Calculated properties

Calculations on an O atom (bonded to 2 Ga and 1 Zn; 3.18 Å from the defect) at an O vacancy (charge +2; the missing O was bonded to 1 Ga and 3 Zn; nearest metals Zn at 2.0 Å, Zn at 2.3 Å, Zn at 2.5 Å, Ga at 3.2 Å and Ga at 3.2 Å) in amorphous ternary oxide containing gallium and zinc in a mole ratio of 1 to 1 with r2SCAN (remark: not checked against measurements; a learned potential made the glass; includes a lasting rearrangement of the glass; without the cell's charged background, about 0.2 eV higher per unit of positive charge; with the core hole its sign may differ) yield an initial-state O 1s core-level binding energy shift relative to the O average in the defect-free film of 0.51 eV and an initial-state O 1s core-level shift (CLS) from the same atom's binding energy in the pristine structure of 0.20 eV.
With ωB97M-V/SMD//B3LYP-D4, we obtain for the cleavage of the Si–O bond in the Ti silicate model cluster Si(OH)3-OTi(OH)3 by aqueous HF in the presence of H3O⁺ (3 further explicit waters, etchant at 1 mol/L, its parts already together, associative path) (remark: this method missed its lab check; includes the metal's uptake of water; the metal may hold too few waters; forms with a further bridge, which can be much lower, were left out) an electronic energy of adduct INT3 minus the sum of the electronic energies of the isolated reactants of -57.4 kJ mol⁻¹, an electronic energy of the fourth transition state relative to the separated reactants (Si-O breaks and H transfer) of -31.3 kJ/mol and an Eel(product complex) − Eel(separated reactants) of -69.2 kJ mol⁻¹.
Calculations on La on Si's site in TiSi2 [Fddd] (rich limits set by the pure elements or spontaneous vacancies, ignoring other compounds) with r2SCAN (remark: not checked against measurements; may not be converged with the cell's size) yield a dissolution energy of La from bulk La (Ti-rich) of 2.36 eV and a dissolution energy of La from bulk La (Si-rich) of 3.15 eV.
Calculations on the dissociation of adsorbed AlCl4 into adsorbed AlCl3 and Cl on the Al/Ir-terminated IrAl(110) surface with r²SCAN+rVV10//rev-vdW-DF2 (remark: the same calculation in rev-vdW-DF2 missed its lab check; an earlier saddle may be higher) yield a forward barrier Ea,fwd, referenced to the adsorbed reactant of 0.23 eV.
Calculations on a substitutional As impurity at the Ge site in zincblende Ge0.5Si0.5 (with the pure elements as reservoirs) with r²SCAN with HSE06 band edges (remark: not checked against measurements) yield a defect formation energy at mid-gap of 0.33 eV and a most stable charge state with the Fermi level at midgap of 1 e.
With PBEsol ΔSCF on r²SCAN+rVV10 geometries, we obtain for a Hf atom (bonded to 3 N and 5 C) of gaseous (cyclopentadienyl)tris(dimethylamido)hafnium (HfCp(NMe2)3) (isolated molecule) (remark: its lab check passed, but lacked some of these elements; its calibration, in a metal, may not carry over; less sure for a transition metal in a compound) a Hf 4f7/2 ionization potential (IP, relative to vacuum, aligned to one experimental line) of 20.17 eV.
With harmonic transition-state theory on optB88-vdW//rev-vdW-DF2, we obtain for CH2CCHC(CH2)O* -> CH2CCHCCH2* + O* on PtSi(011) with Si termination, in the b < a < c setting (remark: the same calculation in rev-vdW-DF2 missed its lab check on barriers) a base-10 logarithm of the forward reaction rate constant in s⁻¹ at 200 °C of -3.6, a base-10 logarithm of the forward reaction rate constant in s⁻¹ at 300 °C of -0.6 and a base-10 logarithm of the forward reaction rate constant in s⁻¹ at 400 °C of 1.6.
With PBEsol, we obtain for the band of the antisymmetric Ga-N stretch of NH bonded to three Ga (mixed with the skeletal bend at NH bonded to three Ga; skeletal bend at Ga bonded to four N; 11 modes per cell) on GaN(10-10), with one NH2 on each top Ga and one H on each top N (1.0 nm² cell) (remark: less sure, as it couples to atoms that were held) an intensity-weighted band centre (harmonic) of 567 cm^-1.
Calculations on the aqueous half-reaction [MoO(OH)4]⁻ + H2O + H⁺ + e⁻ ⇌ [Mo(OH)5(H2O)]⁻ with LC-ωPBE-D3(BJ)/SMD//B3LYP-D4 with no outer waters (remark: the same calculation in ωB97M-V/SMD missed its lab check; the method's mean absolute error on like measurements is 0.44 V) yield an E⁰ vs. standard hydrogen electrode of -0.76 V.
Calculations on a substitutional Pd impurity at the Si site in β-silicon nitride [P63/m, no. 176] (net spin 1 μB at charge +1 and 2 μB at charge 0) with DD-r²SCAN (remark: the spin is unsure; such values missed their lab check) yield a 0 K emission peak width (FWHM) for capture of a CBM electron by the +1 charge state of 0.46 eV.
With LAK on r²SCAN geometries, we obtain for an H atom (neighbours Zn at 1.76 Å (which has 3 O), Zn at 1.83 Å (3 O), Zn at 1.93 Å (4 O); nearest O at 2.64 and 2.65 Å) at an O vacancy holding one H (charge +1; as H on metal; the missing O was bonded to 1 In and 3 Zn; nearest metals Zn at 1.9 Å, Zn at 1.9 Å, Zn at 1.9 Å, In at 2.4 Å and Zn at 3.4 Å) in amorphous multicomponent oxide with In, Ga and Zn cations in a mole ratio of 1:1:4 (remark: such values missed their lab check, which had only other elements; a learned potential made the glass; the sign means little, as η is near 1) a C_Q (e²qQ/h) of ²H of 0.036 MHz and an asymmetry parameter η of the electric field gradient tensor of 0.99.
Calculations on a wurtzite Al0.67Sc0.33N(0001) capacitor with Ti(0001) electrodes under short-circuit boundary conditions (8 cation planes thick, ordered alloy with zigzag chains of the rarer cation, hcp Ti strained to fit the film, single domain) with LDA on r²SCAN+rVV10 geometries (remark: not checked against measurements; an electrode reconstructed; an interface reacted) yield an E⊥ in the film (normal to the film plane, negative if opposing P) of 1.1 MV/cm.